First-principles data

compound  space group  case  theory  remark  ¹⁷⁷Hf Fermi contact hyperfine interaction [MHz]  axial hyperfine constant b of hafnium-177 with A∥ = a + 2b [MHz]
monoclinic hafnium(IV) oxide  P2_1/c, #14  (Al_Hf–F_i) defect complex, charge -1, spin 1/2, about C1 symmetry, nucleus: Hf with 8 O at 2.04 to 2.33 Å, 2.22 Å from the atom with the most spin  r2SCAN on HSE06 geometries  this charge is never the stable one; the isotropic part lacks core polarization  -20.6  -0.55